Simulation summary

crystal; space group; theory; formation energy [eV atom⁻¹]
intermetallic ErCr4Al8; #139; GGA-PBEsol; -0.20
intermetallic CaPdBi; #62; r²SCAN; -0.82
vanadium zinc nitride (V3Zn2N); #213; r²SCAN; -0.65
half-Heusler PbPdZr; -; r²SCAN; -0.64